Calculated properties

Q: What does r2SCAN give for ScIrGa2 [Cmcm]?
A: The iridium electric field gradient (V_zz) is 12.7 ×10²¹ V/m² and the EFG asymmetry parameter η at the Ir site is 0.37.